MS1 gives Ni2BrCl3 [P-1] (P-1 order with 50% unlike pairs) (remark: doubtful) a hole effective mass (harmonic mean over directions) of 5.473 m_e.